DFT results

| crystal | system | functional | remark | nuclear quadrupole interaction constant C_Q(¹¹⁵In) [MHz] |
|---|---|---|---|---|
| InGaZnO4 in the amorphous phase | In atom (bonded to 4 O; 3.01 Å from the defect) at an O vacancy (charge +2; the missing O was bonded to 2 In and 1 Zn; nearest metals In at 2.2 Å, Ga at 2.4 Å, Zn at 2.7 Å, Ga at 3.0 Å and In at 3.0 Å) | LAK on r²SCAN geometries | such values missed their lab check, which had only other elements; a learned potential made the glass | 415 |